Relaxed structures from a DFT study of the reaction Si-N + H2 → Si-H + H-N of one molecule with one Si-N bond in hydrogenated amorphous silicon carbonitride (SiCN:H) with 21% H (modelled as Si46N32C26H28)

They can include metastable forms, forms that only their symmetry keeps from distorting, and reference structures, such as a clean host or a free molecule. Many lattices were held, and may come from another functional. Learned potentials proposed many of the starting structures, and made any amorphous part.

A cell of the film with the gas or its products, at a minimum along the reaction's path (26 C, 30 H, 32 N and 46 Si atoms), relaxed in r2SCAN+rVV10:
134
Lattice="11.2932 -0.0652 0.0186 -0.0687 11.1147 0.2766 0.0202 0.2723 11.0325" pbc="T T T"
N 8.831 1.595 0.223
C 5.492 1.458 0.427
Si 1.477 2.793 0.523
N 8.264 5.861 0.45
N 2.683 11.013 0.539
Si 6.952 9.174 0.62
C 5.262 9.847 0.703
Si 9.902 2.891 0.836
C 4.562 4.515 0.853
Si 2.942 5.495 0.934
N 11.089 10.899 0.914
H 10.833 7.355 1.015
N 11.204 6.432 1.229
Si 4.343 8.266 1.163
H 9.209 8.974 1.286
C 8.545 9.855 1.329
C 6.013 7.367 1.413
N 0.111 2.362 1.537
Si 4.587 2.756 1.51
C 2.834 2.272 1.605
Si 5.748 0.124 1.748
Si 2.814 0.473 1.933
Si 5.646 5.42 1.938
Si 8.381 5.391 2.131
Si 0.03 0.709 2.183
H 10.594 4.302 2.175
C 9.582 3.957 2.317
N 6.998 4.42 2.324
H 2.515 2.76 2.536
N 7.067 0.365 2.672
N 3.543 8.355 2.723
C 2.264 5.798 2.84
Si 0.402 6.276 2.832
N 1.457 0.135 2.936
Si 8.45 10.727 3.043
N 8.053 6.869 3.106
C 4.232 11.12 3.115
C 5.086 2.766 3.338
Si 6.334 7.365 3.29
C 9.938 0.765 3.374
H 11.228 4.95 3.392
C 5.038 6.016 3.512
Si 6.847 3.288 3.638
Si 9.769 2.656 3.684
Si 3.485 6.914 3.683
H 1.773 3.257 3.928
Si 4.145 9.486 3.866
C 10.76 7.34 4.076
N 5.806 8.821 4.142
Si 4.696 1.143 4.241
H 11.211 8.341 4.154
N 8.183 2.554 4.313
Si 2.195 4.614 4.322
Si 4.838 4.369 4.36
Si 8.898 7.639 4.394
C 8.601 9.576 4.63
Si 1.825 11.061 4.909
N 6.354 4.224 4.973
N 2.87 9.667 5.09
C 3.11 1.241 5.224
H 2.815 2.272 5.16
Si 6.792 9.784 5.239
C 5.973 0.304 5.352
N 10.45 3.101 5.353
N 1.078 5.235 5.381
Si 9.726 11.008 5.369
H 6.791 1.006 5.528
N 3.565 4.487 5.465
N 3.454 7.17 5.48
Si 0.047 6.606 5.616
N 7.963 6.805 5.684
H 1.219 2.603 5.765
Si 8.826 2.674 5.907
H 0.282 0.976 6.042
Si 7.065 5.276 6.002
C 0.241 11.042 5.974
H 5.5 0.144 6.336
H 3.295 1.035 6.291
Si 2.604 8.456 6.294
N 8.942 0.923 6.415
H 1.58 2.722 6.426
Si 0.257 4.137 6.412
H 7.775 7.464 6.447
N 8.151 4.09 6.619
Si 3.903 5.873 6.581
C 0.873 7.908 6.6
H 6.772 9.148 6.588
H 0.109 8.657 6.826
H 0.411 10.485 6.903
N 5.69 5.774 7.038
C 10.67 5.565 7.11
Si 9.234 4.704 7.748
Si 0.814 6.578 7.888
H 6.867 7.845 8.032
N 1.148 3.741 8.066
C 2.698 6.068 8.109
C 3.166 8.891 8.095
Si 8.894 1.116 8.151
H 4.267 8.93 8.194
Si 6.62 6.435 8.342
H 2.824 9.916 8.304
C 9.68 2.826 8.361
H 4.528 3.433 8.376
H 6.504 1.001 8.553
N 8.215 5.71 8.709
N 7.358 1.253 9.044
Si 2.504 4.494 9.03
H 4.321 0.43 9.143
H 9.035 2.948 9.234
Si 11.27 3.105 9.225
N 4.168 3.847 9.24
H 10.462 10.643 9.213
Si 2.569 7.57 9.362
N 9.612 11.111 9.522
C 0.667 7.222 9.579
H 8.164 8.824 9.63
H 1.059 10.69 9.618
H -0.017 8.077 9.668
N 5.905 6.234 9.872
N 1.06 2.125 10.129
Si 5.418 4.584 10.248
Si 8.444 4.953 10.244
N 7.037 3.834 10.343
N 7.415 8.575 10.264
Si 1.215 0.446 10.537
C 10.295 4.376 10.451
Si 4.417 0.379 10.627
Si 7.177 2.129 10.57
H 4.346 7.023 10.557
Si 0.242 5.844 10.793
C 1.789 4.788 10.868
Si 9.567 0.245 10.994
Si 6.971 7.096 10.957
C 3.419 7.408 11.033

A cell of the film after the reaction (26 C, 30 H, 32 N and 46 Si atoms), relaxed in r2SCAN+rVV10:
134
Lattice="11.2932 -0.0652 0.0186 -0.0687 11.1147 0.2766 0.0202 0.2723 11.0325" pbc="T T T"
N 8.855 1.571 0.202
N 8.293 5.912 0.416
C 5.512 1.485 0.453
N 2.685 11.022 0.548
Si 1.491 2.807 0.561
Si 6.922 9.2 0.598
C 5.24 9.881 0.706
Si 9.914 2.889 0.792
C 4.572 4.557 0.861
H 10.996 7.464 0.948
N 11.092 10.882 0.886
Si 2.969 5.564 0.992
N -0.027 6.578 1.169
Si 4.323 8.304 1.151
H 9.187 8.925 1.196
C 8.545 9.82 1.272
C 6.005 7.397 1.394
N 0.096 2.361 1.536
Si 4.571 2.792 1.517
C 2.833 2.272 1.62
Si 5.719 0.129 1.77
Si 2.797 0.478 1.943
Si 5.624 5.482 1.939
Si 0.012 0.694 2.15
Si 8.344 5.404 2.088
C 9.47 3.927 2.226
H 10.505 4.248 2.247
N 6.95 4.451 2.279
H 2.519 2.758 2.552
N 7.042 0.225 2.692
N 3.538 8.393 2.72
C 2.314 5.846 2.837
Si 0.435 6.281 2.793
N 1.429 0.137 2.929
Si 8.443 10.63 2.994
H -0.003 4.946 3.12
N 8.035 6.873 3.094
C 4.203 11.159 3.152
C 9.877 0.697 3.276
Si 6.328 7.407 3.281
C 5.01 2.82 3.356
Si 9.555 2.54 3.467
C 5.046 6.068 3.521
Si 6.765 3.315 3.571
Si 3.501 6.963 3.706
H 1.893 3.26 3.94
Si 4.121 9.514 3.881
C 10.752 7.318 4.052
H 11.211 8.318 4.112
N 7.996 2.396 4.17
N 5.781 8.838 4.154
Si 4.597 1.208 4.287
Si 2.278 4.635 4.294
Si 4.852 4.435 4.379
Si 8.908 7.624 4.376
C 8.59 9.547 4.611
N 6.395 4.276 4.918
Si 1.767 11.052 4.91
N 10.249 3.047 4.972
N 1.01 5.247 5.145
N 2.818 9.66 5.087
Si 6.773 9.829 5.212
C 2.989 1.257 5.294
Si 9.699 10.995 5.313
C 5.866 0.308 5.389
H 2.569 2.251 5.393
N 3.595 4.539 5.501
N 3.499 7.196 5.511
Si 0.034 6.593 5.603
H 6.631 1.011 5.728
Si 8.707 2.599 5.712
N 8.063 6.756 5.694
Si 0.059 4.014 5.845
Si 7.143 5.249 5.99
C 0.182 10.98 5.955
H 0.285 0.854 6.17
H 3.223 0.922 6.319
H 0.973 2.955 6.344
Si 2.58 8.444 6.306
N 8.918 0.942 6.362
H 7.919 7.399 6.479
N 8.166 3.973 6.579
Si 4.011 5.911 6.612
H 6.788 9.193 6.569
H 5.256 11.135 6.584
C 0.916 7.743 6.655
H 0.302 10.263 6.775
C 10.729 5.316 6.974
N 5.786 5.748 7.029
H 0.199 8.406 7.153
H 1.548 3.635 7.543
Si 9.287 4.545 7.714
Si 0.976 6.186 7.832
H 6.996 7.802 8.013
Si 8.931 1.131 8.117
C 3.093 8.956 8.09
C 2.919 6.077 8.157
H 4.189 9.042 8.208
Si 6.717 6.4 8.329
H 2.693 9.962 8.286
C 9.791 2.784 8.388
H 4.597 3.484 8.434
H 6.534 1.081 8.504
N 1.34 4.037 8.461
N 8.297 5.627 8.652
N 7.389 1.301 9.012
H 4.316 0.492 9.152
H 10.463 10.617 9.178
H 9.217 2.84 9.319
Si 0.036 3.223 9.285
Si 2.748 4.625 9.293
Si 2.543 7.591 9.309
N 4.306 3.814 9.358
C 0.677 7.053 9.445
H 11.201 7.764 9.359
N 9.608 11.082 9.48
H 8.113 8.898 9.602
H 1.077 10.724 9.597
N 5.974 6.232 9.853
N 1.086 2.131 10.158
Si 8.514 4.974 10.233
N 7.359 8.621 10.219
Si 5.529 4.602 10.313
N 7.122 3.847 10.392
Si 1.226 0.45 10.536
C 10.349 4.389 10.461
H 4.328 7.077 10.529
Si 4.415 0.419 10.634
Si 7.208 2.135 10.566
Si 0.289 5.856 10.803
Si 6.985 7.136 10.935
Si 9.575 0.218 10.957
C 1.846 4.83 10.99
C 3.402 7.454 11.01

A cell of the film with the gas or its products, at a minimum along the reaction's path (26 C, 30 H, 32 N and 46 Si atoms), relaxed in r2SCAN+rVV10:
134
Lattice="10.6766 -0.1583 -0.1676 -0.1569 11.6929 0.0446 -0.16 0.0459 11.3852" pbc="T T T"
H 2.423 1.176 -0.021
Si 6.585 5.187 0.172
H 1.846 7.716 0.219
Si 3.722 9.587 0.175
C 6.689 11.18 0.176
C 3.686 11.376 0.327
H 7.441 0.371 0.438
N 5.628 6.673 0.444
Si 4.772 2.993 0.524
H 1.327 4.191 0.771
H 1.411 11.077 0.762
C 9.431 7.356 1.244
H 10.472 7.02 1.263
H 7.078 3.139 1.353
C 6.235 3.846 1.367
Si 9.326 9.167 1.419
N 4.878 9.082 1.521
H 9.83 0.607 1.636
N 3.915 2.142 1.769
Si 6.135 10.327 1.795
H 8.869 6.714 1.92
Si 4.972 7.384 1.938
Si 3.963 0.415 2.016
H 2.588 8.021 1.953
Si 1.025 11.174 2.164
H 0.471 1.851 2.342
H 2.606 6.31 2.29
H 6.013 4.098 2.406
C 7.73 9.538 2.372
N 0.075 9.741 2.428
C 0.026 0.857 2.462
C 3.124 7.25 2.515
H 6.263 0.854 2.609
H 3.957 2.661 2.651
H 6.907 6.059 2.688
C 5.635 0.015 2.967
H 3.79 4.783 3.015
H 8.034 10.346 3.071
N 2.511 11.512 3.108
C 6.252 6.73 3.258
Si 7.364 8.262 3.688
H 1.359 4.337 3.837
Si 10.377 8.972 3.817
Si 10.24 0.409 4.042
N 3.881 4.828 4.028
H 8.553 1.959 4.057
N 9.038 7.877 4.225
H 0.933 8.386 4.202
N 8.667 0.992 4.361
Si 2.909 7.677 4.352
H 1.405 1.991 4.616
N 9.963 10.406 4.637
Si 5.192 5.84 4.661
H 6.206 2 4.766
Si 2.295 4.935 4.829
Si 2.947 11.186 4.781
Si 5.845 0.568 4.944
N 6.436 9.132 4.872
N 4.358 7.203 5.147
C 3.267 9.39 5.054
N 0.644 1.611 5.178
N 1.78 6.592 5.189
H 7.511 6.553 5.575
Si 4.896 8.726 5.567
N 4.242 0.499 5.682
Si 8.755 7.291 5.837
N 1.72 11.138 5.953
Si 8.618 0.866 6.088
H 9.446 3.014 6.099
H 2.051 2.991 6.212
Si 9.957 9.867 6.312
C 7.058 -0.072 6.407
C 2.43 3.993 6.397
C 5.514 5.243 6.421
Si 6.98 9.719 6.431
Si 2.143 9.614 6.532
Si 1.025 0.707 6.606
H 6.463 4.712 6.59
N 9.93 6.289 6.617
Si 0.847 7.085 6.572
N 0.62 8.818 6.572
N 8.795 2.493 6.689
C 10.043 -0.104 6.914
C 8.525 8.856 6.898
Si 4.238 3.992 7.061
H 7.664 6.032 7.273
C 5.525 8.848 7.319
Si 4.111 1.009 7.464
N 4.936 2.507 7.66
Si 5.546 6.873 7.706
C 2.177 1.011 8.105
Si 2.013 4.728 8.124
C 7.317 6.539 8.17
Si 6.941 0.339 8.265
C 1.418 6.48 8.253
C 2.766 9.536 8.285
Si 8.919 2.741 8.399
Si 10.201 6.027 8.379
N 3.616 4.569 8.502
Si 8.209 8.081 8.58
Si 4.581 9.82 8.59
Si 9.828 -0.06 8.711
N 9.118 4.469 8.733
N 7.36 1.983 8.833
C 5.006 11.623 8.754
Si 1.904 11.024 9.009
N 10.13 1.619 9.071
N 8.066 11.085 9.106
Si 5.846 2.715 9.245
Si 2.588 7.773 9.193
Si 7.64 5.178 9.335
C 4.399 6.928 9.252
Si 1.156 2.115 9.363
N 1.265 3.838 9.398
C 9.771 7.536 9.478
N 0.298 10.704 9.466
C 6.057 4.423 9.834
Si 4.374 5.155 9.835
C 7.268 8.422 10.21
N 4.676 9.348 10.277
Si 5.524 7.863 10.446
Si 0.039 9.227 10.394
Si 5.117 0.233 10.63
N 5.125 1.972 10.64
Si 7.746 10.185 10.564
N 1.759 2 10.947
H 0.608 6.264 10.946
Si 8.599 7.241 10.941
C 1.896 8.573 10.893
Si 1.974 3.694 11.046
N 7.962 5.673 10.958
N 3.595 4.314 11.201
N 9.376 9.832 11.214
H 0.372 5.699 11.369

A cell of the film with the gas or its products, at a minimum along the reaction's path (26 C, 30 H, 32 N and 46 Si atoms), relaxed in r2SCAN+rVV10:
134
Lattice="10.6766 -0.1583 -0.1676 -0.1569 11.6929 0.0446 -0.16 0.0459 11.3852" pbc="T T T"
N 9.552 9.929 -0.074
H 2.134 1.46 0.215
Si 6.606 5.189 0.203
H 1.873 7.697 0.202
Si 3.753 9.571 0.209
C 6.689 11.206 0.197
C 3.668 11.364 0.322
H 1.16 4.723 0.407
H 7.434 0.404 0.453
Si 4.682 3.019 0.519
N 5.671 6.68 0.487
H 1.424 11.129 0.787
C 9.493 7.388 1.243
H 6.987 3.084 1.327
H 10.541 7.067 1.259
C 6.183 3.835 1.366
N 4.922 9.092 1.549
Si 9.35 9.203 1.461
H 9.863 0.654 1.671
N 3.86 2.144 1.773
Si 6.168 10.338 1.826
H 8.94 6.736 1.919
H 2.643 8.018 1.94
Si 3.959 0.42 2.018
Si 5.023 7.394 1.972
Si 1.04 11.191 2.196
H 2.667 6.317 2.312
H 0.517 1.873 2.395
H 5.989 4.065 2.417
C 7.759 9.539 2.421
C 0.057 0.885 2.501
C 3.179 7.264 2.523
N 0.116 9.75 2.453
H 6.267 0.87 2.626
H 3.88 2.661 2.658
H 6.933 6.03 2.72
C 5.641 0.026 2.974
H 3.897 4.792 3.009
H 8.06 10.341 3.128
N 2.529 11.511 3.128
C 6.3 6.72 3.292
Si 7.42 8.237 3.72
H 1.434 4.312 3.787
Si 10.433 8.977 3.841
N 3.948 4.828 4.024
Si 10.261 0.418 4.073
H 8.518 1.912 4.108
H 1.016 8.436 4.206
Si 2.942 7.7 4.345
N 9.109 7.863 4.263
N 8.664 0.937 4.374
N 9.999 10.411 4.647
H 1.367 2.062 4.691
Si 5.234 5.848 4.693
H 6.262 1.976 4.8
Si 2.345 4.945 4.781
Si 2.973 11.204 4.799
N 6.462 9.08 4.894
Si 5.857 0.555 4.958
N 1.784 6.595 5.105
C 3.309 9.406 5.088
N 0.622 1.635 5.24
N 4.359 7.189 5.177
H 7.669 6.434 5.606
Si 4.92 8.701 5.601
N 4.255 0.532 5.689
Si 8.85 7.261 5.891
N 1.759 11.176 5.979
Si 8.597 0.771 6.097
H 9.384 2.914 6.259
H 2.074 3.056 6.26
Si 9.987 9.854 6.312
C 2.474 4.062 6.374
Si 7.005 9.671 6.437
C 5.574 5.261 6.455
Si 0.958 7.131 6.523
C 6.884 11.548 6.459
Si 1.032 0.712 6.65
H 6.517 4.715 6.608
N 0.671 8.85 6.553
Si 2.185 9.658 6.572
N 8.662 2.371 6.739
N 10.064 6.356 6.757
C 8.556 8.835 6.901
C 9.904 11.548 6.98
Si 4.266 4.027 7.081
H 7.81 6.018 7.338
C 5.566 8.82 7.353
Si 4.106 1.03 7.469
N 4.931 2.527 7.67
Si 5.644 6.863 7.754
C 2.178 1.053 8.149
Si 2.04 4.823 8.069
C 7.437 6.522 8.227
C 1.671 6.672 8.183
Si 6.887 0.211 8.273
C 2.798 9.597 8.317
Si 8.732 2.454 8.459
N 3.621 4.6 8.517
Si 8.25 8.145 8.619
Si 4.601 9.808 8.611
Si -0.105 6.688 8.674
C 4.967 11.598 8.765
Si 9.694 11.571 8.774
N 7.224 1.783 8.911
N 8.8 4.013 8.996
N 10.091 1.545 9.096
N 8.078 11.001 9.093
Si 1.986 11.098 9.117
Si 2.722 7.866 9.198
Si 5.794 2.688 9.273
N 1.219 3.886 9.264
C 4.489 6.948 9.287
Si 1.097 2.165 9.366
H 9.695 4.204 9.438
Si 7.604 5.131 9.392
H 10.448 5.427 9.42
C 9.846 7.835 9.536
N 0.371 10.785 9.55
C 6.023 4.413 9.876
Si 4.372 5.183 9.859
C 7.316 8.437 10.261
N 4.712 9.345 10.305
Si 5.584 7.87 10.495
Si 0.087 9.381 10.514
Si 5.103 0.236 10.642
Si 7.771 10.208 10.614
N 5.028 1.976 10.65
Si 1.867 3.91 10.944
C 1.953 8.597 10.934
N 1.596 2.224 11.002
N 7.989 5.698 10.976
Si 8.656 7.265 10.95
N 3.528 4.37 11.206

A cell of the film after the reaction (26 C, 30 H, 32 N and 46 Si atoms), relaxed in r2SCAN+rVV10:
134
Lattice="10.6766 -0.1583 -0.1676 -0.1569 11.6929 0.0446 -0.16 0.0459 11.3852" pbc="T T T"
N 9.549 9.929 -0.053
H 2.101 1.467 0.222
Si 6.625 5.177 0.192
H 1.862 7.712 0.218
Si 3.752 9.576 0.219
C 6.686 11.211 0.214
C 3.667 11.37 0.334
H 1.157 4.743 0.419
H 7.431 0.406 0.476
Si 4.679 3.023 0.527
N 5.695 6.675 0.496
H 1.432 11.093 0.791
H 6.983 3.071 1.336
H 10.509 7.025 1.285
C 9.467 7.364 1.25
C 6.191 3.835 1.367
Si 9.342 9.184 1.471
N 4.92 9.085 1.556
H 9.868 0.637 1.667
N 3.862 2.146 1.784
Si 6.164 10.334 1.839
H 8.894 6.725 1.921
H 2.643 8.006 1.944
Si 3.955 0.421 2.029
Si 5.027 7.384 1.978
Si 1.042 11.163 2.197
H 2.666 6.306 2.319
H 0.534 1.846 2.388
H 6.001 4.078 2.415
C 7.755 9.532 2.431
C 0.064 0.863 2.494
C 3.178 7.253 2.53
N 0.116 9.72 2.457
H 6.263 0.862 2.642
H 3.885 2.663 2.668
H 6.932 6.022 2.735
C 5.634 0.019 2.987
H 3.896 4.788 3.026
H 8.059 10.337 3.135
N 2.525 11.503 3.135
C 6.299 6.714 3.304
Si 7.415 8.232 3.73
H 1.433 4.312 3.8
Si 10.436 8.955 3.848
N 3.948 4.823 4.042
Si 10.268 0.393 4.065
H 8.476 1.832 4.09
H 1.012 8.403 4.215
N 8.654 0.86 4.348
N 9.104 7.854 4.27
Si 2.934 7.696 4.354
H 1.347 2.065 4.696
Si 5.231 5.85 4.707
N 10.02 10.392 4.655
H 6.27 1.963 4.81
Si 2.344 4.94 4.797
Si 2.966 11.202 4.809
N 6.458 9.075 4.904
Si 5.849 0.547 4.969
N 1.787 6.587 5.133
C 3.296 9.404 5.094
N 0.607 1.624 5.24
N 4.357 7.194 5.179
H 7.676 6.418 5.604
Si 4.91 8.708 5.603
N 4.248 0.533 5.698
Si 8.848 7.258 5.898
N 1.756 11.174 5.994
Si 8.596 0.706 6.075
H 9.412 2.814 6.167
H 2.074 3.05 6.283
Si 9.993 9.839 6.322
C 2.469 4.06 6.391
C 5.563 5.277 6.474
Si 0.952 7.119 6.549
Si 6.994 9.663 6.451
C 6.873 11.535 6.477
H 6.506 4.734 6.644
N 0.671 8.837 6.569
Si 2.181 9.656 6.585
Si 1.024 0.709 6.657
N 8.679 2.306 6.668
N 10.053 6.342 6.769
C 8.554 8.834 6.907
C 9.904 11.526 6.991
Si 4.263 4.036 7.092
H 7.728 6.119 7.307
C 5.541 8.835 7.357
Si 4.099 1.038 7.479
N 4.93 2.533 7.674
H 9.13 4.587 7.787
Si 5.606 6.894 7.767
Si 2.041 4.826 8.086
C 2.165 1.064 8.157
C 7.393 6.59 8.226
C 1.656 6.668 8.216
Si 6.89 0.221 8.292
C 2.787 9.607 8.335
Si 8.714 2.478 8.381
N 3.624 4.61 8.527
N 8.642 4.13 8.557
Si 8.248 8.169 8.636
Si 4.591 9.822 8.624
Si 9.84 -0.101 8.739
Si -0.116 6.666 8.714
C 4.967 11.611 8.778
N 7.235 1.804 8.921
N 10.063 1.586 9.072
N 8.076 11.008 9.114
Si 1.974 11.114 9.129
Si 2.708 7.874 9.221
Si 5.791 2.699 9.274
N 1.221 3.899 9.273
Si 7.562 5.161 9.328
H 10.275 5.316 9.313
C 4.47 6.96 9.311
Si 1.073 2.188 9.371
C 9.849 7.835 9.554
N 0.361 10.812 9.577
C 6.015 4.421 9.881
Si 4.363 5.188 9.877
C 7.318 8.439 10.285
N 4.714 9.357 10.316
Si 5.584 7.878 10.51
Si 0.082 9.394 10.531
Si 7.77 10.211 10.636
Si 5.102 0.244 10.655
N 5.03 1.985 10.655
N 8.013 5.657 10.924
Si 8.658 7.24 10.947
C 1.946 8.609 10.949
N 1.563 2.233 11.012
Si 1.85 3.92 10.954
N 3.519 4.37 11.218

A cell of the film with the gas or its products, at a minimum along the reaction's path (26 C, 30 H, 32 N and 46 Si atoms), relaxed in r2SCAN+rVV10:
134
Lattice="11.2786 -0.0256 -0.1867 -0.0251 11.1966 0.0234 -0.1869 0.023 10.8884" pbc="T T T"
N 6.6 1.065 0.219
Si 1.916 2.675 0.242
H 0.151 6.133 0.214
Si 4.732 0.877 0.336
Si 3.668 5.753 0.286
Si 7.089 5.459 0.501
H 2.445 8.019 0.532
C 0.864 1.141 0.636
Si 0.467 4.732 0.599
C 3.481 7.696 0.717
H 1.556 0.326 0.919
Si 9.117 2.989 0.933
N 7.691 3.923 1.023
C 2.318 4.447 1.035
Si 6.981 8.345 1.05
N 7.7 9.954 1.026
H 5.204 4.161 1.069
C 5.277 5.268 1.138
N 10.462 4.038 1.411
N 7.816 6.846 1.428
H 10.553 10.381 1.393
Si 10.752 0.642 1.623
H 4.559 0.979 1.792
H 7.147 3.645 1.837
Si 7.527 0.233 1.879
C 8.982 1.399 1.969
H 0.396 7.966 1.981
N 5.79 8.533 2.27
H 2.586 1.305 2.375
H 1.004 8.051 2.405
Si 4.085 8.234 2.425
Si 2.653 3.95 2.804
Si 5.208 5.492 3.01
C 2.744 2.095 3.101
Si 10.519 4.525 3.07
Si 8.152 6.429 3.117
H 9.469 9.009 3.31
N 9.883 6.112 3.407
N 3.407 9.594 3.403
C -0.021 1.053 3.518
N 6.967 5.146 3.495
N 4.191 6.903 3.488
H 3.675 1.901 3.628
Si 9.593 1.799 3.718
N 4.098 4.366 3.705
C 6.758 10.819 3.688
C 1.02 4.185 3.761
Si 6.581 8.873 3.788
N 9.347 3.518 3.907
Si 1.194 2.289 4.079
C 10.057 9.018 4.239
Si 4.77 10.447 4.317
H 7.094 2.753 4.485
C 7.637 7.539 4.498
Si 10.778 10.756 4.541
Si 7.797 4.037 4.603
Si 10.613 7.223 4.584
Si 2.561 9.641 5.042
H 5.537 2.967 5.14
Si 4.331 7.431 5.134
C 5.404 8.932 5.143
C 9.426 0.728 5.227
N 0.924 6.867 5.189
Si 1.207 5.163 5.304
Si 7.71 0.048 5.378
H 5.927 1.238 5.377
Si 4.219 4.655 5.433
H 10.564 3.779 5.45
Si 8.823 8.436 5.602
C 3.648 11.178 5.554
N 5.191 6.038 5.717
C 0.977 10.426 5.699
N 1.354 2.136 5.784
H 4.113 2.453 5.923
Si 6.844 6.412 5.982
Si 2.06 0.644 6.124
N 6.611 1.115 6.122
C 4.96 3.149 6.053
C 11.125 4.433 6.135
N 2.729 5.029 6.138
C 2.979 8.169 6.145
N 9.8 7.077 6.198
C 7.88 4.897 6.342
C 7.927 9.772 6.542
Si 6.252 9.042 6.726
Si 9.7 5.391 6.824
Si 1.451 7.453 6.819
H 3.581 8.591 6.962
Si 9.796 1.031 7.051
Si 0.725 3.045 7.102
Si 5.921 2.196 7.295
N 6.704 7.487 7.353
Si 4.005 11.018 7.353
H 8.467 1.286 7.575
Si 0.641 10.258 7.577
N 5.109 9.787 7.721
N 10.776 2.207 7.797
N 10.279 10.731 7.827
Si 2.647 4.996 7.914
N 0.674 8.595 7.855
C 2.196 0.188 7.956
N 1.409 6.172 7.992
C 4.661 1.299 8.202
C 2.164 3.276 8.213
Si 8.695 10.042 8.228
Si 7.752 4.41 8.276
H -0.142 8.224 8.341
N 9.478 4.604 8.44
N 7.008 2.814 8.509
H 5.395 9.86 8.684
Si 2.988 1.725 8.773
H 4.373 6.388 8.948
H 1.161 6.538 8.907
H 5.16 0.803 9.033
Si 7.233 7.498 9.002
N 8.737 8.461 8.987
Si 10.228 3.184 9.122
H 1.622 3.572 9.12
H 3.481 8.62 9.147
H 4.565 4.659 9.342
C 3.837 5.483 9.277
H 6.01 5.707 9.263
N 7.648 11.1 9.254
C 7.082 5.695 9.503
Si 7.558 1.611 9.714
H 9.192 8.486 9.905
N 9.061 2.409 10.184
N 0.347 3.578 10.249
C 6.156 8.433 10.201
Si 4.307 8.769 10.363
H 0.378 0.913 10.488
N 3.204 1.874 10.52
Si 6.553 10.386 10.483
N 4.718 10.47 10.684

A cell of the film after the reaction (26 C, 30 H, 32 N and 46 Si atoms), relaxed in r2SCAN+rVV10:
134
Lattice="11.2786 -0.0256 -0.1867 -0.0251 11.1966 0.0234 -0.1869 0.023 10.8884" pbc="T T T"
N 6.592 1.038 0.22
Si 1.905 2.66 0.223
Si 3.679 5.722 0.237
H 0.12 6.115 0.219
Si 4.73 0.856 0.32
Si 7.107 5.42 0.475
H 2.483 8.006 0.512
C 0.858 1.123 0.644
Si 0.439 4.708 0.589
C 3.526 7.659 0.614
H 1.561 0.307 0.892
Si 9.102 2.943 0.926
N 7.67 3.869 1
C 2.299 4.433 1.008
Si 7.079 8.271 0.986
N 7.703 9.922 0.995
H 5.211 4.155 1.097
C 5.279 5.264 1.122
N 10.44 4.01 1.407
N 7.934 6.775 1.352
H 10.585 10.338 1.414
Si 10.759 0.602 1.648
H 4.557 1.009 1.766
H 7.101 3.589 1.797
Si 7.525 0.193 1.868
C 8.989 1.356 1.97
Si 4.23 8.216 2.247
N 5.948 8.286 2.248
H 2.586 1.337 2.342
H 2.978 10.266 2.599
Si 2.623 3.958 2.786
N 3.87 9.83 2.805
Si 5.168 5.542 2.99
C 2.733 2.104 3.095
Si 10.499 4.499 3.066
Si 8.156 6.411 3.086
H 9.463 8.966 3.31
N 9.88 6.089 3.42
N 4.077 6.965 3.418
N 6.945 5.154 3.462
C -0.02 1.002 3.554
H 3.669 1.91 3.616
Si 9.579 1.768 3.727
N 4.056 4.407 3.678
C 6.744 10.78 3.665
C 0.998 4.171 3.76
Si 6.578 8.819 3.767
N 9.32 3.49 3.893
H 1.828 9.132 3.895
Si 1.188 2.27 4.086
C 10.04 8.985 4.245
Si 4.731 10.439 4.22
H 7.048 2.747 4.423
C 7.632 7.512 4.497
Si 7.761 4.024 4.566
Si 10.591 7.195 4.61
Si 10.711 10.725 4.596
H 5.507 2.97 5.097
Si 4.226 7.44 5.085
C 5.317 8.914 5.061
C 9.374 0.706 5.237
Si 7.667 0.015 5.349
H 5.911 1.25 5.303
Si 1.173 5.141 5.317
N 0.884 6.843 5.267
Si 2.229 9.538 5.253
H 10.531 3.741 5.444
Si 4.177 4.654 5.407
C 3.461 11.044 5.457
N 5.136 6.052 5.629
Si 8.794 8.404 5.61
N 1.341 2.131 5.79
H 4.075 2.454 5.879
Si 6.796 6.39 5.934
C 0.771 10.441 5.926
C 4.929 3.144 6.01
N 6.559 1.091 6.072
C 11.082 4.401 6.129
N 2.695 5 6.146
Si 1.945 0.613 6.179
N 9.766 7.051 6.221
C 2.913 8.109 6.241
C 7.826 4.87 6.316
C 7.873 9.743 6.522
Si 6.185 9.014 6.663
Si 9.654 5.358 6.815
Si 1.379 7.403 6.93
H 3.547 8.532 7.03
Si 9.74 1 7.07
Si 0.687 3.024 7.104
Si 5.879 2.172 7.252
N 6.63 7.46 7.306
Si 3.924 10.973 7.284
H 8.411 1.303 7.564
N 5.084 9.797 7.67
Si 0.541 10.243 7.729
N 10.75 2.165 7.793
Si 2.615 4.947 7.915
N 10.181 10.727 7.932
C 2.164 0.148 8.01
N 0.622 8.559 7.986
C 4.605 1.265 8.12
N 1.346 6.092 8.053
C 2.127 3.236 8.217
Si 7.705 4.371 8.249
Si 8.617 10.008 8.23
H 11.085 8.146 8.277
N 9.431 4.554 8.419
N 6.953 2.779 8.49
H 5.501 10.07 8.548
Si 2.965 1.69 8.766
H 5.096 0.74 8.941
H 4.364 6.335 8.896
Si 7.191 7.46 8.949
N 8.698 8.411 8.939
H 1.099 6.414 8.984
Si 10.192 3.146 9.114
H 1.589 3.541 9.122
H 3.501 8.599 9.055
C 3.837 5.431 9.238
N 7.569 11.07 9.223
H 4.562 4.603 9.287
H 5.976 5.664 9.258
C 7.053 5.661 9.469
Si 7.516 1.58 9.7
H 9.175 8.401 9.845
N 9.028 2.363 10.17
N 0.309 3.55 10.244
C 6.165 8.403 10.168
Si 4.326 8.749 10.265
H 0.342 0.899 10.503
N 3.201 1.856 10.505
Si 6.528 10.348 10.474
N 4.712 10.449 10.643
